Simulation summary

We ran PBE0-D3(BJ)//ωB97X-D3(BJ) on the Sb(SH)2⁻ + SH channel of dissociative attachment to Sb(SH)3 in the gas phase (remark: not checked against measurements) and found that its thermodynamic threshold energy at 0 K is 0.76 eV. We ran ωB97M-V//ωB97X-D3(BJ) on the CH + C⁺ + 2e⁻ channel in the electron ionization of gas-phase C2H (parent molecule: ethynyl radical) (remark: not checked against measurements) and found that its thermodynamic threshold energy at 0 K is 18.75 eV.